Computed values

* short-circuited TiB$_{2}$(0001)/AlN(0001)/TiB$_{2}$(0001) capacitor with a wurtzite film and B-terminated electrodes, 8 cation layers thick, AlB$_{2}$-type TiB$_{2}$ strained to match the film, single domain with abrupt interfaces, layers numbered along the polarization direction: r2SCAN+rVV10 (remark: not checked against measurements) layer-averaged cation Bader charge (cation layer 1) 2.40 e, layer-averaged cation Bader charge (cation layer 2) 2.40 e, layer-averaged cation Bader charge (cation layer 3) 2.40 e, layer-averaged cation Bader charge (cation layer 4) 2.40 e, layer-averaged cation Bader charge (cation layer 5) 2.40 e, layer-averaged cation Bader charge (cation layer 6) 2.40 e
* wurtzite GaN(0001) film sandwiched between Hf-terminated HfN(111) electrodes under short-circuit conditions, 8 cation planes thick, rock-salt HfN strained to fit the film, single domain, planes counted from the interface that the polarization points away from: r2SCAN+rVV10 (remark: not checked against measurements; an interface reacted) layer-averaged cation Bader charge (cation layer 1) 0.62 e, layer-averaged cation Bader charge (cation layer 2) 1.62 e, layer-averaged cation Bader charge (cation layer 3) 1.62 e, layer-averaged cation Bader charge (cation layer 4) 1.62 e, layer-averaged cation Bader charge (cation layer 5) 1.62 e, layer-averaged cation Bader charge (cation layer 6) 1.62 e
* (001)-oriented polar orthorhombic Hf$_{0.5}$Zr$_{0.5}$O$_{2}$ (space group Pca2_1) between short-circuited (110)-oriented tungsten electrodes, 4 cation planes thick, ordered alloy, bcc W strained to fit the film, abrupt single-domain model, polarization counted from cubic fluorite, planes counted from the interface that the polarization points away from: r2SCAN+rVV10 (remark: not checked against measurements) layer-averaged cation Bader charge (cation layer 1) 2.45 e, layer-averaged cation Bader charge (cation layer 2) 2.67 e, layer-averaged cation Bader charge (cation layer 3) 2.66 e, layer-averaged cation Bader charge (cation layer 4) 2.27 e
* a shorted capacitor of polar (Pca21) Hf0.5Zr0.5O2 (111) between Ru(0001) electrodes, 6 cation planes thick, ordered alloy, hcp Ru strained to fit the film, abrupt single-domain model, polarization counted from cubic fluorite, polarized from bottom to top, with one O vacancy just above cation plane 4 from the bottom (by its place in the cubic fluorite), on a site that is threefold in the bulk, one per 45 Å², neutral cell, planes counted from the interface that the polarization points away from: r2SCAN+rVV10 (remark: not checked against measurements) layer-averaged cation Bader charge (cation layer 1) 2.56 e, layer-averaged cation Bader charge (cation layer 2) 2.67 e, layer-averaged cation Bader charge (cation layer 3) 2.67 e, layer-averaged cation Bader charge (cation layer 4) 2.53 e, layer-averaged cation Bader charge (cation layer 5) 2.63 e, layer-averaged cation Bader charge (cation layer 6) 2.48 e
* shorted MFM stack of RuAl(110)/o-Hf$_{0.5}$Zr$_{0.5}$O$_{2}$(001) (Pca21)/RuAl(110), 8 cation planes thick, ordered alloy, CsCl-type RuAl strained to fit the film, abrupt single-domain model, polarization counted from cubic fluorite, planes counted from the interface that the polarization points away from: r2SCAN+rVV10 (remark: not checked against measurements) layer-averaged cation Bader charge (cation layer 1) 2.49 e, layer-averaged cation Bader charge (cation layer 2) 2.67 e, layer-averaged cation Bader charge (cation layer 3) 2.67 e, layer-averaged cation Bader charge (cation layer 4) 2.67 e, layer-averaged cation Bader charge (cation layer 5) 2.67 e, layer-averaged cation Bader charge (cation layer 6) 2.67 e
* metal-ferroelectric-metal stack of (001)-oriented P4mm PbTiO$_{3}$ and V(001) electrodes at zero bias, 17 cation planes thick, ending in PbO, bcc V strained to fit the film, abrupt single-domain model, planes counted from the interface that the polarization points away from: r2SCAN+rVV10 (remark: not checked against measurements; the electrode is strained by up to 7.9%) layer-averaged cation Bader charge (cation layer 1) 1.25 e, layer-averaged cation Bader charge (cation layer 2) 2.28 e, layer-averaged cation Bader charge (cation layer 3) 1.42 e, layer-averaged cation Bader charge (cation layer 4) 2.28 e, layer-averaged cation Bader charge (cation layer 5) 1.42 e, layer-averaged cation Bader charge (cation layer 6) 2.28 e
* (001)-oriented polar orthorhombic Hf$_{0.5}$Zr$_{0.5}$O$_{2}$ (space group Pca2_1) between short-circuited (110)-oriented molybdenum electrodes, 8 cation planes thick, ordered alloy, at -1% biaxial strain, bcc Mo strained to fit the film, abrupt single-domain model, polarization counted from cubic fluorite, planes counted from the interface that the polarization points away from: r2SCAN+rVV10 (remark: not checked against measurements) layer-averaged cation Bader charge (cation layer 1) 2.47 e, layer-averaged cation Bader charge (cation layer 2) 2.67 e, layer-averaged cation Bader charge (cation layer 3) 2.67 e, layer-averaged cation Bader charge (cation layer 4) 2.67 e, layer-averaged cation Bader charge (cation layer 5) 2.67 e, layer-averaged cation Bader charge (cation layer 6) 2.67 e
* wurtzite AlN(0001) thin-film capacitor with its top and bottom Cu(001) electrodes shorted together, 8 cation monolayers numbered in the direction of the polarization, single-domain state, abrupt contacts to face-centred cubic Cu strained onto the film: r2SCAN+rVV10 (remark: not checked against measurements; the electrode is strained by up to 6.4%) layer-averaged cation Bader charge (cation layer 1) 2.41 e, layer-averaged cation Bader charge (cation layer 2) 2.41 e, layer-averaged cation Bader charge (cation layer 3) 2.41 e, layer-averaged cation Bader charge (cation layer 4) 2.41 e, layer-averaged cation Bader charge (cation layer 5) 2.41 e, layer-averaged cation Bader charge (cation layer 6) 2.41 e
* wurtzite Al$_{0.67}$Sc$_{0.33}$N(0001) thin-film capacitor with its top and bottom Pt(111) electrodes shorted together, 8 cation planes thick, ordered alloy with zigzag chains of the rarer cation, fcc Pt strained to fit the film, abrupt single-domain model, with Al in place of all the outermost cations at its top interface, polarized away from the top interface, planes counted from the interface that the polarization points away from: r2SCAN+rVV10 (remark: not checked against measurements) layer-averaged cation Bader charge (cation layer 1) 2.39 e, layer-averaged cation Bader charge (cation layer 2) 2.23 e, layer-averaged cation Bader charge (cation layer 3) 2.23 e, layer-averaged cation Bader charge (cation layer 4) 2.23 e, layer-averaged cation Bader charge (cation layer 5) 2.23 e, layer-averaged cation Bader charge (cation layer 6) 2.23 e
* a shorted capacitor of polar (Pca21) Hf0.5Zr0.5O2 (001) between Si-ended MoSi2(001) electrodes, 8 cation planes thick, ordered alloy, tetragonal MoSi2 strained to fit the film, abrupt single-domain model, polarization counted from cubic fluorite, planes counted from the interface that the polarization points away from: r2SCAN+rVV10 (remark: not checked against measurements) layer-averaged cation Bader charge (cation layer 1) 2.55 e, layer-averaged cation Bader charge (cation layer 2) 2.67 e, layer-averaged cation Bader charge (cation layer 3) 2.67 e, layer-averaged cation Bader charge (cation layer 4) 2.67 e, layer-averaged cation Bader charge (cation layer 5) 2.67 e, layer-averaged cation Bader charge (cation layer 6) 2.67 e
* Pca2_1 Hf$_{0.5}$Zr$_{0.5}$O$_{2}$(001) ferroelectric capacitor with Rh(001) electrodes under short-circuit boundary conditions, 8 cation layers, ordered alloy, fcc Rh strained to match the film, abrupt interfaces, single domain, polarization referenced to cubic fluorite, layers numbered along the polarization direction: r2SCAN+rVV10 (remark: not checked against measurements; the electrode is strained by up to 6.2%; an electrode reconstructed) layer-averaged cation Bader charge (cation layer 1) 2.57 e, layer-averaged cation Bader charge (cation layer 2) 2.67 e, layer-averaged cation Bader charge (cation layer 3) 2.67 e, layer-averaged cation Bader charge (cation layer 4) 2.67 e, layer-averaged cation Bader charge (cation layer 5) 2.67 e, layer-averaged cation Bader charge (cation layer 6) 2.67 e